compound & space group & functional & hole effective mass (harmonic mean over directions) [m0] & shear modulus (VRH average) [GPa] & aggregate Young's modulus Y (VRH) [GPa] & single-crystal elastic constant C11 [GPa] & single-crystal elastic constant C12 [GPa] \\
\hline
La$_2$PbSnO$_6$ & R$\bar{3}$, #148 & PBEsol & 1.726 & 41.13 & 107.6 & 199.2 & 104.3 \\